First-principles data

* InGa3Al2P2As4 (P1): DFT-PBE (remark: doubtful: it includes the strain energy of another functional's geometry) energy relative to the P1 ordering with 50% unlike pairs 1.437 meV per atom
* triclinic Hf₃ZrO₈ (P1̄), P1̄-type order, 41% pairs of dissimilar atoms: MACE-MPA-0 (machine-learned potential) energy relative to the P1 ordering with 50% unlike pairs 0.370 meV per atom